DFT results

InAl5N5Sb (P3m1), -1% (0001) biaxial strain by r²SCAN -> average DOS within approximately ±0.4 eV of the Fermi level 0.111 states/eV per atom, E_strained − E_unstrained 2.979 meV atom⁻¹, half-trace of the in-plane stress tensor (compression negative) -3.452 GPa
CaZn2Sb2 (P-3m1), at 6 GPa by DFT-LDA (remark: doubtful) -> average DOS within approximately ±0.2 eV of the Fermi level 0.051 states/eV per atom
InVSi2S2 (P4mm) by GGA-PBEsol -> average DOS within approximately ±0.2 eV of the Fermi level 0.481 states/eV per atom, spin polarisation near the Fermi level 45.86 %, largest local magnetic moment (spin contribution) 0.721 Bohr magnetons
In2O3 (C2/m) by r²SCAN+D4 (remark: doubtful) -> direction-averaged hole mass m_h (harmonic mean) 3.690 mₑ
hcp Ir (P63/mmc) by GGA-PBE -> lowest optical-branch frequency at the BZ center (negative for an imaginary mode) 118.8 1/cm
CuRhAl2 (P4/mmm) by DFT-LDA -> mean atomic volume 12.7 Å^3/atom
V2CP MAX phase by PET-OMAD-S (machine-learned potential) -> mean atomic volume 10.8 Å^3/atom
Sr2CaMn2O7 (Cmcm) by r²SCAN -> magnetization M 0.00 μ_B/atom
Pt3IrAl4 (R3) by PET-OMat-S (machine-learned potential) -> K_0 190 GPa
NiAgCuIn (Pmmm) by AM05 -> average DOS within approximately ±0.2 eV of the Fermi level 0.422 states/eV per atom, mean carrier speed at the Fermi energy 6.410 10⁵ m/s
PtSSe (P3m1), +1% [1-100] uniaxial strain by PBE+D3(BJ) -> mean transverse strain ε_trans -0.388 %
Ag3In4 (I4/mmm), -1.5% [001] uniaxial strain by r²SCAN -> mean transverse strain ε_trans 0.679 %
Ni3Ag2CuSn2 (Pm), +1.5% biaxial (010) strain at constant perpendicular cell length by MACE-MPA-0 (machine-learned potential) -> E_strained − E_unstrained 4.621 meV atom⁻¹, half-trace of the in-plane stress tensor (compression negative) 3.064 GPa
ZrTi3Si4 (Cc), +1.5% biaxial strain in the (001) plane by AM05 -> average DOS within approximately ±0.4 eV of the Fermi level 0.424 states/eV per atom
Bi2OSCl2 (P-4m2), in the Bi2OSBr2 lattice by rev-vdW-DF2 -> calculated minimum direct band gap 1.670 eV
LiNbO3 (P21/c), -2.25% uniaxial strain along [100], other dimensions held by HSE -> calculated band gap 4.90 eV; vs experiment: unstrained LiNbO3 (R3c): band gap 4.0 eV (approximate value)